Simulation summary

1. AuAg (space group Imma), (001) surface, 16.2 Å film: GGA-PBEsol surface energy γ 1.17 J/m2
2. TaW5 (space group C2/m), (1 1 0) surface plane, 9.0 Å film: HSE06 calculated energy gap 0.00 eV
3. AuZn2Ga (space group P4/mmm), (110) surface, 7.4 Å film: HSE06 (remark: doubtful) E_vac − E_F 4.43 eV
4. Ta2Pd (space group Fmmm): optB86b-vdW N(E) within ~0.4 eV of E_F 0.776 states/eV per atom